| crystal | space group | system | method | remark | result | observed |
|---|---|---|---|---|---|---|
| Fe5PtPdNi | Amm2 | -0.5% biaxial strain in the (001) plane | PBEsol | - | volume 12.2 Å³/atom | - |
| manganese ditelluride | R-3m | - | TM | - | magnetic moment 1.01 μB/atom | - |
| ordered PbHgSe$_{0.5}$Te$_{1.5}$ | R-3m | - | PET-MAD-S 1.6 (machine-learned potential) | - | volume 30.4 Å³/atom | - |
| Cs$_{2}$LiAlH$_{6}$ (cesium lithium aluminum hydride) | Fm-3m | using the Rb$_{2}$LiAlH$_{6}$ cell parameters | TASK | - | onset of strong absorption (10 per μm) 6.389 eV; reflectance at 589 nm 8.744 %; refractive index at 589 nm 1.840; extinction coefficient at 589 nm 0.000; refractive index at 193 nm 2.858; extinction coefficient at 193 nm 0.188 | - |
| aluminium selenide | Pna2$_{1}$ | at 6 gigapascals | HLE17 | - | calculated band gap 1.56 eV | Al2Se3 (α) at ambient pressure: band gap = 3.1 eV |
| NbW$_{2}$AlC$_{2}$ (niobium tungsten aluminum carbide) | P6$_{3}$/mmc | - | SevenNet-l3i5 (machine-learned potential) | - | volume 12.8 Å³/atom | - |
| C$_{4}$H$_{8}$N$_{2}$O$_{2}$Se | P-1 | at 3 gigapascals | HSE06+D3 | doubtful | electron effective mass 2.67 m_e | - |
| delta′-niobium mononitride | - | applied [0001]–[1-100] shear of +3.38% | PET-OMAD-S (machine-learned potential) | - | energy relative to the unstrained cell 6.767 meV/atom; shear stress 6.158 GPa | - |
| SnSi$_{4}$CGe$_{4}$ | I-4m2 | - | r²SCAN | - | lattice constant a 3.815 Å; lattice constant c 27.43 Å; density 4.439 g/cm³; mean distance to the nearest neighbour 2.313 Å; shortest distance from Sn to its first shell of neighbours 2.560 Å; longest distance from Sn to its first shell of neighbours 2.560 Å | - |
| Fe3CoPdCu | P3m1 | - | HSE06 | doubtful: it includes the strain energy of another functional's geometry | formation energy -0.05 eV/atom | - |
| SbInPAs | R3m | - | vdW-DF-C09 | doubtful: the cells may differ in a second way, such as a distortion that only some of them made, so their differences needn't come from the stated change | density of states within about 0.2 eV of the Fermi level 0.200 states/eV per atom; mean Fermi velocity 4.729 10⁵ m/s | - |
| elemental phosphorus | P4$_{2}$/mnm | - | rev-vdW-DF2 | - | energy relative to the Pa-3 structure -404.8 meV/atom | - |
| MgSc3O | Pm-3m | - | optB88-vdW | - | calculated band gap 0.00 eV | - |
| intermetallic TiTa$_{4}$Cr$_{5}$ | P4/mmm | - | HSE12s | - | calculated band gap 0.00 eV | - |
| intermetallic Cd$_{3}$LaZr$_{2}$ | P4/mmm | - | r2SCAN+rVV10 | - | density of states within about 0.2 eV of the Fermi level 0.920 states/eV per atom | - |
| Ba$_{3}$Lu$_{2}$Se$_{6}$ (barium lutetium selenide) | I4/mmm | - | HSE06 | - | calculated band gap 2.00 eV | - |